Compound & System & Functional & Remark & C_Q(¹¹⁵In) [MHz] \\
\hline
a-InGaZnO₄ cooled at a rate of 270 × 10¹² K/s & In atom (bonded to 6 O; 3.80 Å from the defect) at interstitial H (charge +1; as a hydroxyl; nearest metals Ga at 2.3 Å, Ga at 2.5 Å, In at 3.2 Å, Ga at 3.4 Å and In at 3.5 Å) & HSE06 on r2SCAN geometries & such values missed their lab check, which had only other elements; a learned potential made the glass; includes a lasting rearrangement of the glass & -146 \\